Compound, Symmetry, Case, Method, Remark, Result
Nb7As4, C2/m, "crystal structure from r²SCAN, cell edges b, c, a in order of increasing length", r2SCAN + spin-orbit coupling + Boltzmann transport with a constant mean free path, the same calculation in r2SCAN missed its lab check; a component's sign depends on the scattering that is assumed, ordinary weak-field Hall coefficient at 295 K (negative if electron-like) (averaged over directions) -0.593 ×10⁻¹⁰ m³/C
stumpflite (PtSb), -, r²SCAN geometry, HSE06 + Boltzmann transport with a constant mean free path, the same calculation in r2SCAN missed its lab check, ordinary weak-field Hall coefficient at 295 K (negative if electron-like) (field along a) -0.854 ×10⁻¹⁰ m³/C; ordinary weak-field Hall coefficient at 295 K (negative if electron-like) (field along c) -2.22 ×10⁻¹⁰ m³/C; ordinary weak-field Hall coefficient at 295 K (negative if electron-like) (averaged over directions) -1.31 ×10⁻¹⁰ m³/C
LaGa6, P4/nbm, r²SCAN geometry, r2SCAN + spin-orbit coupling + Boltzmann transport with a constant relaxation time, the same calculation in r2SCAN missed its lab check on Hall coefficients for a constant mean free path; so anisotropic that a polycrystal's value can lie far from the mean, ordinary weak-field Hall coefficient at 295 K (negative if electron-like) (field along a) -11.8 ×10⁻¹⁰ m³/C; ordinary weak-field Hall coefficient at 295 K (negative if electron-like) (field along c) -3.03 ×10⁻¹⁰ m³/C; ordinary weak-field Hall coefficient at 295 K (negative if electron-like) (averaged over directions) -8.85 ×10⁻¹⁰ m³/C
Nb3Ga2, P4/mbm, r2SCAN structure, PBEsol + Boltzmann transport with a constant relaxation time, the same calculation in r2SCAN missed its lab check on Hall coefficients for a constant mean free path; so anisotropic that a polycrystal's value can lie far from the mean, ordinary weak-field Hall coefficient at 295 K (negative if electron-like) (field along a) 3.87 ×10⁻¹⁰ m³/C; ordinary weak-field Hall coefficient at 295 K (negative if electron-like) (field along c) -1.39 ×10⁻¹⁰ m³/C; ordinary weak-field Hall coefficient at 295 K (negative if electron-like) (averaged over directions) 2.12 ×10⁻¹⁰ m³/C